Q: What does HSE06 ΔSCF give for the mean line of the regular Si atoms inside the amorphous SiO2 on the channel's lower face in a stack of HfO2/SiO2 bilayer on (110) silicon (remark: one small model of the interface; the frozen core made Si's shifts 12% too large in test molecules; includes this model's interface dipole)?
A: The Si 2p core-level shift with respect to the mean binding energy in the silicon interior is 3.28 eV.

Task: estimate the ωB97M-V//ωB97X-D3(BJ) result for the gas-phase dissociative ionization e⁻ + BCl2(acac) → BCl(acac) + Cl⁺ + 2 e⁻ (acac: acetylacetonato) (remark: not checked against measurements).
Answer: thermochemical threshold Eth(0 K) 16.36 eV

Q: What does LAK on r²SCAN geometries give for an O atom (bonded to 3 In and 1 Zn; 3.48 Å from the defect) at interstitial H (charge +1; as a hydroxyl; nearest metals Zn at 2.2 Å, Zn at 2.4 Å, Zn at 2.5 Å, In at 2.6 Å and In at 2.7 Å) in amorphous ternary oxide containing indium and zinc in a mole ratio of 1 to 1 (remark: such values missed their lab check; a learned potential made the glass; includes a lasting rearrangement of the glass)?
A: The C_Q(¹⁷O) is -2.24 MHz.

Q: What does PBEsol + SOC + Landauer transport give for Sc at the Σ11 (113)[1-10] symmetric tilt grain boundary in fcc Ir (substitutional at Ir site, 1.17 solute atoms/nm²) (remark: the same calculation in r2SCAN missed its lab check on pure metals' clean boundaries; may not be converged)?
A: The added area-specific resistance vs. the undoped boundary is 0.088 fΩ m², the resistance-area product is 0.416 fΩ m², the 1 − T̄ (T̄ = mean electron transmission probability) is 44.7 % and the ballistic Landauer conductance per unit area is 1.073 ×10¹⁵ S/m².

Q: What does r²SCAN with HSE06 band edges give for C_i in alpha-quartz silica (P3221) (remark: a lower state may be missing; an unsure finite-size correction; the carriers may be the host's own; a charge may not be stable; the host's gap may be too narrow)?
A: The charge-state transition level (+4/+2) referenced to the VBM is 0.40 eV and the charge-state transition level (+4/+2) under the CBM is 7.39 eV.

Task: estimate the binary-encounter-Bethe (BEB) theory on Hartree-Fock orbitals with an ωB97M-V threshold result for gaseous AuBr (name: gold monobromide) (remark: not checked against measurements; its ionization threshold is unsure; Hartree-Fock's electronic state may differ from DFT's).
Answer: Maxwell-averaged electron ionisation rate coefficient ⟨σv⟩ at Te = 2 eV 4.4e-16 m³/s, Maxwell-averaged electron ionisation rate coefficient ⟨σv⟩ at Te = 3 eV 3.2e-15 m³/s, Maxwell-averaged electron ionisation rate coefficient ⟨σv⟩ at Te = 5 eV 1.8e-14 m³/s and Maxwell-averaged electron ionisation rate coefficient ⟨σv⟩ at Te = 10 eV 8.3e-14 m³/s

Q: What does PBEsol ΔSCF on r²SCAN geometries give for As on Ge's site next to N on O's site in rutile GeO2 (P42/mnm) (charge 0, atom: Ge with 1 N at 1.86 Å and 5 O at 1.90 to 1.96 Å, 1.9 Å from the defect) (remark: such values missed their lab check)?
A: The Ge 2p BE shift vs. pristine crystal is -0.39 eV.

Task: estimate the DFT-r2SCAN result for F at the coincidence-site interface formed by Mo(110) and wurtzite-type AlN(000-1) with N termination (0.84 nm² of interface per solute atom, surface cell ratio 6:5, relative rotation 19.5°, residual AlN strain 1.4% / -0.6%) (remark: not checked against measurements; an idealized interface, with no sites tried inside the AlN).
Answer: solute segregation energy to the lowest-energy site from a substitutional site in bulk Mo (negative if bound) -3.36 eV

Q: What does rev-vdW-DF2 give for Mo-site Al in free-standing 2H-MoSe2 single layer (remark: such values missed their lab check)?
A: The charge-state transition level (+1/0) referenced to the VBM is -0.11 eV, the charge-state transition level (+1/0) under the CBM is 1.60 eV, the defect level ε(+1/0) with respect to the vacuum level is -5.64 eV, the charge-state transition level (0/-1) referenced to the VBM is 0.83 eV, the charge-state transition level (0/-1) under the CBM is 0.67 eV and the defect level ε(0/-1) with respect to the vacuum level is -4.71 eV.

Q: What does DFT-r2SCAN give for a Zn atom (bonded to 4 O; 3.16 Å from the defect) at an O vacancy (charge +2; the missing O was bonded to 1 Ga and 2 Zn; nearest metals Zn at 2.3 Å, Ga at 2.3 Å, Ga at 3.0 Å, Zn at 3.2 Å and Ga at 3.8 Å) in low-density amorphous InGaZnO4 (5.53 g/cm³) (remark: not checked against measurements; a learned potential made the glass; includes a lasting rearrangement of the glass; without the cell's charged background, about 0.2 eV higher per unit of positive charge; with the core hole its sign may differ)?
A: The Zn 1s binding energy shift in the initial-state approximation, relative to the Zn mean in the pristine film is 0.17 eV and the initial-state Zn 1s core-level binding energy shift relative to the same atom in the defect-free structure is 0.44 eV.

Q: What does r²SCAN+rVV10 give for the reaction Mo(PhEt)2 → C16H19Mo* + H* (by C-H scission; Mo(PhEt)2 = bis(ethylbenzene)molybdenum) at a full inhibitor layer of acetylacetone (enol) (bound by Hacac → C5H7O2* + ½ H2; 2.7 per nm²) on bare W(110) (1.48 nm² cell) (remark: an unconfirmed saddle)?
A: The TS bond length of the reacting C–H pair is 1.54 Å, the TS bond length of the reacting H–W pair is 1.82 Å and the TS bond length of the reacting C–W pair is 2.47 Å.

Q: What does HSE06 on r²SCAN geometries give for a Ga atom (with a share of the trapped electrons; neighbours O at 1.86, 1.87 and 1.91 Å; nearest metal Zn at 2.70 Å; 1.61 Å from the defect) at an O vacancy (charge 0; the missing O was bonded to 2 Ga and 1 Zn; nearest metals Zn at 1.6 Å, Ga at 1.6 Å, Ga at 1.6 Å, Ga at 3.1 Å and Ga at 3.3 Å) in a-InGaZnO (In:Ga:Zn = 1:2:1) (remark: such values missed their lab check; a learned potential made the glass)?
A: The ⁷¹Ga QCC (C_Q) is 9.2 MHz and the ηQ is 0.60.

Task: estimate the r²SCAN+rVV10 result for EtSH adsorbed on hydroxylated hexagonal La2O3(0001), with 10.0 OH per nm² (adsorbed as the whole molecule, 0.83 per square nanometre) (remark: one of several forms of this termination; the surface is metastable, as it has a lower form; at best metastable, as a reacted form is lower in r2SCAN+rVV10).
Answer: total Bader charge summed over the adsorbate atoms, net of nuclear charge -0.03 e and E_vac(after adsorption) − E_vac(before adsorption) -0.01 eV

Q: What does transition-state theory with Eckart tunneling on ωB97M-V//ωB97X-D3(BJ) give for the gas-phase abstraction Ru(cymene)(tmm) + H → Ru(cyclo[C(C(CH3)2)CHCHC(CH3)CHCH])(tmm) + H2 (cymene: p-cymene, tmm: trimethylenemethane) (remark: not checked against measurements)?
A: The log10(k∞/k_coll) at 100 °C is -4.5, the log10(k∞/k_coll) at 200 °C is -4.1, the log10(k∞/k_coll) at 300 °C is -3.7 and the log10(k∞/k_coll) at 400 °C is -3.5.

Task: estimate the RPBE + transition-state theory with r²SCAN vibrations result for the Si-site vacancy at the Si-terminated surface of the MnP-type NiSi(101) slab (most stable rearrangement of the surface atoms found with 1×1 periodicity) (remark: the same calculation in r2SCAN missed its lab check on pure metals' adatoms; a lower path may exist; this form of the face wouldn't be stable in equilibrium).
Answer: base-10 logarithm of the defect diffusion coefficient (cm²/s) across [010] at 300 °C -15.4, log10 [δ_sD_s (cm³/s)] across [010], 100 °C, stoichiometric compound -38.6, log10 [δ_sD_s (cm³/s)] across [010], 300 °C, stoichiometric compound -28.9 and log10 [δ_sD_s (cm³/s)] across [010], 400 °C, stoichiometric compound -26.3

Task: estimate the PBEsol ΔSCF on HSE06 geometries result for a C atom (bonded to 3 Si at 1.78 to 1.79 Å; 2.1 Å from the defect's centre; 3.1 Å into the 4H-SiC from the interface at the C face (000-1) of 4H-SiC) at a Si vacancy (charge -3; spin moment 1 μB; 3.9 Å into the 4H-SiC from the interface at the C face (000-1) of 4H-SiC) in a stack of SiO2/4H-SiC (polar faces, model 4) (remark: atoms' shifts narrowly missed their lab check; one small model of the interface).
Answer: initial-state contribution to the C 1s core-level shift relative to the mean line position inside defect-free 4H-SiC -2.34 eV and screening contribution to the C 1s binding-energy shift, referenced to the average peak position inside the 4H-SiC without the defect -0.32 eV

Q: What does DD-r²SCAN give for S on O's site in monoclinic ZrO2 (P21/c) (on the O site with 3 Zr neighbours at a mean 2.09 Å, net spin 1 μB at charge +3 and 0 μB at charge +2, in a metastable form at charge +2) (remark: it has rearranged away from the named sites; one charge is never the lowest (negative U); such values missed their lab check)?
A: The reorganization energy in charge state +3, from the optimized geometry of charge state +2 is 1.03 eV, the Huang-Rhys parameter for charge state +3, from the relaxed geometry of charge state +2 is 25, the effective phonon energy ħΩ in charge state +3, along the +3/+2 configuration coordinate is 35 meV, the reorganization energy in charge state +2, from the optimized geometry of charge state +3 is 1.14 eV, the Huang-Rhys parameter for charge state +2, from the relaxed geometry of charge state +3 is 28 and the effective phonon energy ħΩ in charge state +2, along the +3/+2 configuration coordinate is 36 meV.

Task: estimate the LAK + Boltzmann transport with a constant mean free path result for Ag3O (P-31m) (r2SCAN structure) (remark: the same calculation in r2SCAN missed its lab check; it has a gap, or nearly one, in some functional, so may be no metal).
Answer: 295 K Hall concentration (unsigned, from the mean Hall coefficient) 0.187 ×10²² cm⁻³ and ratio of Hall mobility to mean free path (in nm) at 295 K 2.89 cm2/V·s

Q: What does HSE06-D3//r²SCAN+rVV10 give for EtOH adsorbed on amorphous Al2O3 with 7.2 F per nm² (adsorbed as the whole molecule, 0.90 per square nanometre) (remark: not checked against measurements; one small patch, and a learned potential made the glass; the surface is metastable, as it has a lower form)?
A: The adsorption energy E_ads (negative = exothermic) is -1.63 eV.

Q: What does r²SCAN-D4//ωB97X-D3(BJ) give for the gas-phase dissociative electron attachment e⁻ + TaF5(OMe2) → TaF5⁻ + Me2O (remark: not checked against measurements)?
A: The thermochemical threshold Eth(0 K) is 0.04 eV.

Task: estimate the LAK on r²SCAN geometries result for an O atom (bonded to 2 In, 1 Ga and 1 Zn; 3.74 Å from the defect) at interstitial H (charge +1; as a hydroxyl; nearest metals In at 2.6 Å, Zn at 2.6 Å, In at 2.7 Å, In at 2.8 Å and Ga at 3.2 Å) in a-InGaZnO (In:Ga:Zn = 4:1:1) (remark: such values missed their lab check; a learned potential made the glass).
Answer: C_Q(¹⁷O) 1.85 MHz

Task: estimate the rev-vdW-DF2//r²SCAN+rVV10 result for the etch step (*Si)2(*SiH)Si(OCH3) + HF(g) → (*Si)2SiF(OCH3) + *SiH2 (HF breaking the Si-Si dimer bond) on Si(100)-(2×1), with one H on each dimer atom (1.18 nm² cell) (remark: r2SCAN+rVV10 missed its lab check on barriers).
Answer: activation barrier relative to the adsorbed reactants 1.51 eV, transition-state energy minus the sum of the isolated reactant energies 1.05 eV and reverse barrier height 2.40 eV

Task: estimate the DFT-r2SCAN result for a Ga dangling bond (backed by two As and one O) near the interface of Al2O3 on Ga-terminated GaAs(001) (0.5 Å into the GaAs from interface 2, the lower cation-terminated (001) face of GaAs against Al2O3, total charge +1, reaction: Ga-H + H in a bond of the channel → bare Ga + H2) (remark: one path at one site in one model; the bonds that change differ from those named; the reactants have a lower arrangement; only H's modes are counted; not checked against measurements).
Answer: change in forward barrier height due to zero-point energy, for hydrogen -0.071 eV, ZPE correction to the forward barrier (D) -0.050 eV, ΔZPE of the reverse barrier with hydrogen -0.065 eV, zero-point contribution to the barrier of the back reaction with deuterium -0.046 eV, change in reaction energy due to zero-point energy, for hydrogen -0.006 eV and ZPE correction to the reaction energy (D) -0.004 eV

Q: What does DFT-HSE06 give for B_Be in wurtzite beryllium oxide (most favourable atomic arrangement for each defect charge) (remark: not checked against measurements)?
A: The relaxation volume at charge -1, Fermi level at the top of the valence band is 5.5 Å3, the relaxation volume ΔV_rel of the -1 charge state, Fermi energy at the conduction band edge is -2.5 Å3, the dΔE_f/dε for (001) in-plane biaxial strain (positive in tension), q = -1, εF = 0 at the VBM is -195 meV/%, the lowest slope of formation energy vs. tensile strain among defect orientations, uniaxial stress along [100], charge -1, Fermi level at the valence band maximum is -107 meV/% and the upper limit over orientations of the formation energy vs. tensile strain slope, uniaxial stress along [100], charge -1, Fermi energy at the valence band edge is -5 meV/%.